When PtGe2Te2S2 (C2/m) (at 300 K) is calculated with r²SCAN+rVV10, the phonon frequency below which 50% of the heat is carried for a grain size of 100 nm is 61 cm-1 and the phonon frequency below which 90% of the heat is carried for a grain size of 100 nm is 134 cm-1.
When gadolinium oxide fluoride (GdOF) (R-3m) (at 300 kelvin) is calculated with r2SCAN, the phonon frequency below which 50% of the heat is carried for a grain size of 100 nm is 94 cm-1 and the phonon frequency below which 90% of the heat is carried for a grain size of 100 nm is 231 cm-1.
When AlRuO4 (P21/c) (at 300 K) is calculated with r2SCAN, the phonon frequency below which 50% of the heat is carried for a grain size of 100 nm is 144 cm-1 and the phonon frequency below which 90% of the heat is carried for a grain size of 100 nm is 335 cm-1.
When trigonal Fe3B7O13Cl boracite (at 300 kelvin) is calculated with r²SCAN+U, the phonon frequency below which 50% of the heat is carried for a grain size of 100 nm is 91 cm-1 and the phonon frequency below which 90% of the heat is carried for a grain size of 100 nm is 330 cm-1.
We ran r²SCAN+rVV10 on BiGaTe (bismuth gallium telluride) (Pm) (at 600 kelvin) and found that its phonon frequency below which 50% of the heat is carried for a grain size of 100 nm is 35 cm-1 and its phonon frequency below which 90% of the heat is carried for a grain size of 100 nm is 79 cm-1.
When PdMgTeO6 (P-31c) (at 300 kelvin) is calculated with r2SCAN, the phonon frequency below which 50% of the heat is carried for a grain size of 100 nm is 116 cm-1 and the phonon frequency below which 90% of the heat is carried for a grain size of 100 nm is 210 cm-1.
When zinc selenite (ZnSeO3) (P21/c) (at 600 kelvin) is calculated with r2SCAN, the phonon frequency below which 50% of the heat is carried for a grain size of 100 nm is 48 cm-1 and the phonon frequency below which 90% of the heat is carried for a grain size of 100 nm is 267 cm-1.
When Bi2Sr2O2Se3 (C2/m) (at 600 kelvin) is calculated with r2SCAN, the phonon frequency below which 50% of the heat is carried for a grain size of 100 nm is 44 cm-1 and the phonon frequency below which 90% of the heat is carried for a grain size of 100 nm is 323 cm-1.